DFT results

crystal & case & functional & remark & Zn 2p core-level shift (CLS) from the mean Zn binding energy in the pristine film [eV] \\
\hline
reduced-density amorphous InGaZnO$_{4}$ (ρ = 5.24 g cm⁻³) & Zn atom (with a share of the trapped electrons; neighbours O at 1.94 and 1.99 Å; nearest metal Ga at 2.46 Å; 3.83 Å from the defect) at interstitial H (charge -1; as a hydroxyl; nearest metals Zn at 2.7 Å, In at 2.7 Å, Ga at 3.0 Å, Ga at 3.1 Å and In at 3.2 Å) & HSE06 ΔSCF on r²SCAN geometries & not checked against measurements; a learned potential made the glass; metals trap two of the electrons, and in HSE06 such forms are almost never as stable as charge +1; includes a lasting rearrangement of the glass; without the cell's charged background, about 0.2 eV higher per unit of positive charge & 0.63 \\